DFT results

[DFT-PBEsol] cubic NaCu3HfSe4 (P-43m): min. optical phonon freq. at Γ (imag. as negative) = 71.87 1/cm
[PET-MAD-S 1.6 (machine-learned potential)] trigonal TaNb2C3 (P-3m1), uniaxial [0001] strain of +2.4%: mean atomic volume = 11.4 Å3/atom
[DFT-PBE] monoclinic Cr2Br5 (C2/c): maximum local spin moment = 3.412 Bohr magnetons
[GFN1-xTB (tight binding)] monoclinic ScGa5N6 (Cm): min. optical phonon freq. at Γ (imag. as negative) = 71.45 1/cm
[optB86b-vdW] orthorhombic ordered Ge0.5Si0.5PCl (Pmm2): computed energy band gap = 0.00 eV
[PET-OMAD-S (machine-learned potential)] tetragonal HgBeS2 (P4/mmm) (remark: without LO-TO splitting): highest phonon wavenumber at q = 0 (without LO–TO splitting) = 351 1/cm
[MACE-MPA-0 (machine-learned potential)] hexagonal InSn (P63/mmc), ε_biax = +1% in the (11-20) plane, all other strains zero: min. optical phonon freq. at Γ (imag. as negative) = 55.46 1/cm
[DFT-PBEsol] orthorhombic Sr2Ca2Sb2O (Imm2): computed Eg^dir = 0.932 eV
[DFT-PBEsol] B2 HfIr: mean atomic volume = 17.2 Å3/atom
[PW91] Cu3NbSe3S (R3m): computed Eg^dir = 1.858 eV
[RPBE+U] Sr2FeO2I2, sheet: net magnetization = 0.56 μ_B/atom
[DFT-PBE] ZrSnSSe3, sheet: electron work function = 5.91 eV